Computed values

The (11-20) face of Co2NiSi6 [No. 164] (3.8 Å thick film) was studied in LDA, where its vacuum work function equals 4.97 eV.

Within LDA, the (010) face of CrFeTe2 [No. 44] (17.1 Å thick film) is found to have a vacuum work function of 4.82 eV.

Within PBE, the (11-20) face of FePtNi2 [No. 187] (3.9 Å thick film) is found to have a vacuum work function of 4.71 eV.

The (10-10) face of Ta5NbN6 [No. 189] (13.5 Å thick film) was studied in r²SCAN, where its vacuum work function equals 4.63 eV.

Within r²SCAN, the (010) face of CrB4 [No. 58] (8.2 Å thick film) is found to have a vacuum work function of 5.97 eV.

Within PBE, the (10-10) face of W2Ta [No. 164] (3.9 Å thick film) is found to have a vacuum work function of 4.33 eV.

A Sb atom occupying a Ti lattice site (Sb_Ti) in a sheet of TiSe2 (with 25% antimony and +3% equibiaxial strain in the sheet plane) was studied in PBEsol+SOC, where its vacuum work function equals 5.35 eV.

Measurements on NiSi (Pnma) find a work function of 4.82 eV. Within PBE, the (001) face of NiSi [No. 59] (9.4 Å thick film) is found to have a vacuum work function of 4.16 eV.